First-principles data

Q: What does r2SCAN+rVV10 give for a C atom (bonded to F, and to N and 2 Ti of the surface) of intact adsorbed CF on bare (100) face of TiN (θ = 0.86 nm⁻²) (remark: at best metastable, as a reacted form is lower)?
A: The interatomic distance between bonded C and F atoms is 1.43 Å, the distance from adsorbate C to the bonded surface N atom is 1.38 Å, the distance from adsorbate C to the bonded surface Ti atom is 2.18 Å and the height above the topmost non-hydrogen atom of the adsorbate-free surface is 1.2 Å.

Task: estimate the r2SCAN+rVV10 result for a C atom (in C5HF4O2; bonded to 2 F and C; one of 2 alike) of reacted hexafluoroacetylacetone (enol) (split into C5HF4O2 (on Ti), 2 × F (on Ti) and H (on Ti)) on clean (0001) surface of titanium (θ = 0.84 nm⁻²) (remark: other products may be lower).
Answer: interatomic distance between bonded C and F atoms 1.32 Å, interatomic distance between bonded C atoms 1.33 Å and height above the topmost non-hydrogen atom of the adsorbate-free surface 3.4 Å